1. Cu1 Ga2 Hf1 (Cmcm), at 4 gigapascals: r²SCAN+D3(BJ) volume per atom 15.0 Å³ per atom